Simulation summary

| crystal | symmetry | theory | remark | result |
|---|---|---|---|---|
| R-3m Sr3P2O8(01-12) on F-43m InP(110) | - | r2SCAN+rVV10 with HSE06 band edges | - | valence band lineup (Sr₃P₂O₈ measured from InP) -2.68 eV; conduction band lineup (Sr₃P₂O₈ measured from InP) 3.47 eV |
| Ag₂O₃(010) [Fdd2] on MoTe₂(0001) [P6₃/mmc] | - | r2SCAN+rVV10 with HSE06 band edges | - | valence band lineup (Ag₂O₃ measured from MoTe₂) -0.425 eV; conduction band lineup (Ag₂O₃ measured from MoTe₂) 0.0670 eV |
| SnS₂(0001) [P3̄m1] on ZnO(0001)B [P6₃mc], lattice match 2 | - | r2SCAN+rVV10 with HSE06 band edges | - | valence band lineup (SnS₂ measured from ZnO) -1.10 eV; conduction band lineup (SnS₂ measured from ZnO) -1.34 eV |
| Nb3Ni on amorphous HfO2 | - | r2SCAN | a learned potential made the glass; this method failed a lab check: effective work function on HfO₂ | effective work function 3.80 eV |
| Ba₂In₂O₅(100) [Ima2] on CdSe(100) [F4̄3m] | - | r2SCAN+rVV10 with HSE06 band edges | - | valence band lineup (Ba₂In₂O₅ measured from CdSe) 0.723 eV; conduction band lineup (Ba₂In₂O₅ measured from CdSe) 1.51 eV |
| I222 Ag2BaSnSe4(001) on I41/a CaWO4(001) | - | r2SCAN+rVV10 | - | W_sep 0.505 J m⁻²; d_min (film–substrate) 2.62 Å; interface dipole Δ 0.102 eV |
| LaCuO₂(011̄2) [R3̄m] on MoTe₂(0001) [P6₃/mmc] | - | r2SCAN+rVV10 with HSE06 band edges | - | valence band lineup (LaCuO₂ measured from MoTe₂) -0.593 eV; conduction band lineup (LaCuO₂ measured from MoTe₂) 2.02 eV |
| ZnAs(100) [Pbca] covered by Co(100) [Fm3̄m] | - | r2SCAN+rVV10 | this method failed a lab check: work of separation | W_sep 2.12 J m⁻² |
| GaAs/Al₀.₄₃₇₅Ga₀.₅₆₂₅As₀.₂₅P₀.₇₅ interface (substrate: GaAs(001)) | - | HSE06+SOC | - | conduction band lineup (Al₀.₄₃₇₅Ga₀.₅₆₂₅As₀.₂₅P₀.₇₅ measured from GaAs) 0.0356 eV; valence band lineup (GaAs measured from Al₀.₄₃₇₅Ga₀.₅₆₂₅As₀.₂₅P₀.₇₅) 0.474 eV; calculated bandgap of GaAs 1.30 eV; calculated bandgap of Al₀.₄₃₇₅Ga₀.₅₆₂₅As₀.₂₅P₀.₇₅ 1.81 eV |
| Al(111) [Fm3̄m] covered by Sn(100) [I4₁/amd] | - | r2SCAN+rVV10 | - | W_sep 1.24 J m⁻²; d_min (film–substrate) 2.85 Å; contact potential 0.0894 eV |
| CaP(101̄0) [P6̄2m] covered by Mg₂NF(101) [I4₁/amd] | - | r2SCAN+rVV10 | - | W_sep 1.28 J m⁻²; d_min (film–substrate) 2.22 Å; interface dipole Δ -0.343 eV |
| L21 Fe₂SiV | - | r2SCAN | - | D_calc 7.10 g/cm³; energy relative to competing phases -20 meV/atom; E_coh per atom 5.03 eV per atom; total DOS at the Fermi energy 0.36 per eV per atom |
| Y₂Ti₂O₇(110) [Fd3̄m] on Ge(110) [Fd3̄m] | - | r2SCAN+rVV10 with HSE06 band edges | - | valence band lineup (Y₂Ti₂O₇ measured from Ge) -3.68 eV; conduction band lineup (Y₂Ti₂O₇ measured from Ge) 0.151 eV |
| Si0.28125Ge0.71875/Si0.53125Ge0.46875 on Si(110) | - | HSE06+SOC | - | conduction band lineup (Si₀.₅₃₁₂₅Ge₀.₄₆₈₇₅ measured from Si₀.₂₈₁₂₅Ge₀.₇₁₈₇₅) -0.0165 eV; valence band lineup (Si₀.₂₈₁₂₅Ge₀.₇₁₈₇₅ measured from Si₀.₅₃₁₂₅Ge₀.₄₆₈₇₅) 0.268 eV; calculated bandgap of Si₀.₂₈₁₂₅Ge₀.₇₁₈₇₅ 0.469 eV; calculated bandgap of Si₀.₅₃₁₂₅Ge₀.₄₆₈₇₅ 0.720 eV |
| HfB₂(0001) [P6/mmm] covered by Fe₄N(111) [Pm3̄m] | - | r2SCAN+rVV10 | - | W_sep 5.43 J m⁻²; d_min (film–substrate) 2.20 Å; contact potential 0.761 eV |
| BN(110) [F4̄3m] covered by CoSi(110) [P2₁3] | - | r2SCAN+rVV10 | - | d_min (film–substrate) 1.81 Å; interface dipole Δ 0.321 eV |
| SiC(100) [F4̄3m] covered by InGaAs₂(100) [P4̄m2] [zincblende (110)] | - | r2SCAN+rVV10 | - | d_min (film–substrate) 1.84 Å |
| SrAl₄O₇(001) [C2/c] covered by Nb₃Au(110) [Pm3̄n] | - | r2SCAN+rVV10 | - | d_min (film–substrate) 2.07 Å; interface dipole Δ 0.391 eV |
| MoN(112̄0) [P6₃mc] covered by Ru(101̄1) [P6₃/mmc] | - | r2SCAN+rVV10 | - | W_sep 4.83 J m⁻²; d_min (film–substrate) 2.00 Å; contact potential 0.866 eV |
| ordered Sr₀.₅Ca₀.₅Al₂ | F4̄3m | r2SCAN | - | ΔEf -0.3 eV per atom |
| HgCdTe₂(100) [P4̄m2] [zincblende (110)] on SrTiO₃(110) [Pm3̄m] | - | r2SCAN+rVV10 with HSE06 band edges | - | valence band lineup (HgCdTe₂ measured from SrTiO₃) 2.41 eV; conduction band lineup (HgCdTe₂ measured from SrTiO₃) -0.495 eV |
| CuTe(001) [Pmmn] on top of GaP(110) [F4̄3m] | - | r2SCAN+rVV10 with HSE06 band edges | this method failed a lab check: a barrier's change between two metals on one substrate | Schottky barrier height for electrons 1.44 eV; Schottky barrier height for holes 0.772 eV |
| BaSiN₂(010) [Cmce] covered by Cu(110) [Fm3̄m] | - | r2SCAN+rVV10 | this method failed a lab check: work of separation | W_sep 0.690 J m⁻² |
| YTaO₄(010) [P2/c] on Ag₃PSe₄(010) [Pmn2₁] | - | r2SCAN+rVV10 with HSE06 band edges | - | valence band lineup (YTaO₄ measured from Ag₃PSe₄) -2.64 eV; conduction band lineup (YTaO₄ measured from Ag₃PSe₄) 1.66 eV |
| Lu₂O₃(100) [Ia3̄] covered by SnO(001) [P4/nmm] | - | r2SCAN+rVV10 | - | W_sep 0.763 J m⁻²; d_min (film–substrate) 2.09 Å; interface dipole Δ 0.795 eV |
| P21/c LaTaO4(001) on I-42d CuInS2(110), fit 2 | - | r2SCAN+rVV10 | - | W_sep 0.953 J m⁻²; d_min (film–substrate) 2.05 Å; interface dipole Δ -1.66 eV |
| Sr₂Sn(001) [Pnma] covered by Sr₂Si(001) [Pnma] | - | r2SCAN+rVV10 | - | W_sep 1.30 J m⁻²; d_min (film–substrate) 3.17 Å; interface dipole Δ -0.230 eV |
| Os(0001) on LiCl(110) (rock salt structure) | - | r2SCAN+rVV10 | this method failed a lab check: a work of adhesion's change between two substrates | W_sep 0.640 J m⁻²; Wad (capped at 2γ_metal) 0.636 J m⁻²; equilibrium wetting angle θeq 146 ° |
| Sr₃GeO(010) [Pnma] on SiO₂(011̄1) [P3₂21] | - | r2SCAN+rVV10 with HSE06 band edges | - | valence band lineup (Sr₃GeO measured from SiO₂) 6.32 eV; conduction band lineup (Sr₃GeO measured from SiO₂) -0.891 eV |
| TaBO₄(100) [I4₁/amd] on AlAs(110) [F4̄3m] | - | r2SCAN+rVV10 with HSE06 band edges | - | valence band lineup (TaBO₄ measured from AlAs) -3.38 eV; conduction band lineup (TaBO₄ measured from AlAs) -0.0702 eV |
| SnS₂(0001) [P3̄m1] on KAuO₂(001) [Pmmm] | - | r2SCAN+rVV10 with HSE06 band edges | - | valence band lineup (SnS₂ measured from KAuO₂) -1.21 eV; conduction band lineup (SnS₂ measured from KAuO₂) -1.82 eV |
| TaMoN(001) [P4/nmm] on top of CdS(110) [F4̄3m], lattice match 2 | - | r2SCAN+rVV10 with HSE06 band edges | this method failed a lab check: a barrier's change between two metals on one substrate | Schottky barrier height for electrons -0.130 eV; Schottky barrier height for holes 2.24 eV |